MnSc₂Se₂S₂ [#8] by r2SCAN and PBEsol+U → highest polar LO phonon frequency 360 cm^-1
La₃Cu₃Sb₄ [#220] by r2SCAN → highest polar LO phonon frequency 170 cm^-1
CaMn2Sb2 [P-3m1] by r2SCAN+rVV10 and HSE06 → highest polar LO phonon frequency 225 cm^-1
PbB₅O₇F₃ [#36] by r2SCAN → highest polar LO phonon frequency 1479 cm^-1
K₄CdV₅O₁₅Cl [#75] by r2SCAN → highest polar LO phonon frequency 1050 cm^-1
HgRhF₆ [#148] by r2SCAN and HSE06 → highest polar LO phonon frequency 650 cm^-1
Na₃MoO₃F₃ [#146] by r2SCAN → highest polar LO phonon frequency 937 cm^-1
InCrO₃ [#148] by r2SCAN+U and HSE06 → highest polar LO phonon frequency 688 cm^-1
Mg₂CrV₃O₈ [#148] by r2SCAN+U and HSE06 → highest polar LO phonon frequency 737 cm^-1
chalcopyrite magnesium germanium arsenide by r2SCAN → highest polar LO phonon frequency 322 cm^-1
Sr5(PO4)3Br [P63/m] by r2SCAN → highest polar LO phonon frequency 1095 cm^-1
Li₂SnS₃ [#15] by r2SCAN → highest polar LO phonon frequency 384 cm^-1
LiAsF₆·H₂O [#74] by r2SCAN → highest polar LO phonon frequency 3751 cm^-1
BOYS [#148] by r2SCAN → highest polar LO phonon frequency 1355 cm^-1
In₆TeO₁₂ [#148] by r2SCAN → highest polar LO phonon frequency 699 cm^-1
BaCuP [P-6m2] by r2SCAN → highest polar LO phonon frequency 268 cm^-1
IrTe₆Br₃ [#167] by r2SCAN and r2SCAN+rVV10 → highest polar LO phonon frequency 185 cm^-1
triple perovskite barium nickel niobate by r2SCAN+U and HSE06 → highest polar LO phonon frequency 787 cm^-1
Rb₃ZnBr₅ [#62] by r2SCAN and r2SCAN+rVV10 → highest polar LO phonon frequency 245 cm^-1
gadolinium pyrosilicate [#62] by PBEsol → highest polar LO phonon frequency 1037 cm^-1
monoclinic gallium(III) sulfide [#9] by r2SCAN → highest polar LO phonon frequency 432 cm^-1 [experimental value: Ga2S3 (γ, F-43m): zone-centre LO phonon = 10.8 THz (298 K, infrared reflectivity)]
CaLaPTe [#160] by r2SCAN and r2SCAN+rVV10 → highest polar LO phonon frequency 291 cm^-1
Ca₂VO₄ [#122] by r2SCAN+U and HSE06 → highest polar LO phonon frequency 804 cm^-1
Mg₂InNbO₆ [#146] by r2SCAN → highest polar LO phonon frequency 771 cm^-1